Calculations on δ-UO3 with DFT-PBEsol yield a relative energy E_rel (reference: P212121 structure) of -36.99 meV per atom.